amorphous HfO₂ with 6.7 OH per 100 Å² of surface, trichloro(propyl)silane adsorbed, 1.19 nm² of surface per supercell by r2SCAN+rVV10 (remark: includes a rearrangement of the surface; one patch of a glass that a learned potential made) -> harmonic entropy of adsorption (250 °C, 1 bar) -209 J/(mol K)